Simulation summary

AuCoP (P4/nmm) (lattice fixed to that of RhCoP) was studied in GGA-PBEsol, where its DOS near EF (about ±0.2 eV) equals 0.758 states/eV per atom. Within rVV10, beta-KrF2 is found to have a calculated Eg^dir of 2.589 eV. Ta3SnPb2Se6 (P-62m) was studied in HSE, where its volume per atom equals 24.1 Å³/atom. Within GGA-PBEsol, EuCuGe3 (I4mm) is found to have a volume per atom of 18.8 Å³/atom. half-Heusler ScPtSb (F-43m) (-3% biaxial strain in the (110) plane) was studied in SCAN+rVV10, where its volume per atom equals 20.0 Å³/atom. GdY3O4F4 (Cm) was studied in GGA-PBEsol, where its volume per atom equals 13.1 Å³/atom. Within SOGGA11, HfNb3Si2C6 (P3m1) (lattice fixed to that of HfTi3Si2C6) is found to have a DOS near EF (about ±0.4 eV) of 0.379 states/eV per atom. Within HSE, Y5C (C2/m) is found to have a calculated band gap of 0.00 eV. Experiment gives Cu2ZnSiS4 (Pmn21) a smallest direct gap of 3.39 eV (wurtz-stannite, single crystal, E perpendicular to c, extrapolated to 0 K, piezoreflectance). wurtz-stannite Cu2ZnSiS4 was studied in evGW0@r2SCAN, where its calculated Eg^dir equals 2.461 eV. Within r²SCAN, LaSc5N6 (P-3m1) is found to have a heat of formation of -1.98 eV/atom. ZrSi2-type HfGe2 was studied in r²SCAN (remark: without LO-TO splitting), where its highest Γ-point phonon frequency equals 237 1/cm. As measured, CuAlS2 (chalcopyrite, I-42d) has a band gap of 3.35 eV. Within evGW@r2SCAN, CuAlS2 (P63/mmc) is found to have a calculated band gap of 2.61 eV.